Computed values

According to r2SCAN, Ir on Al's site in InAl3As4 (space group P-43m) (an ordered alloy) has a Bader charge of the Ir atom in charge state +2 of -0.18 e and a Bader charge of the Ir atom in charge state +1 of -0.18 e.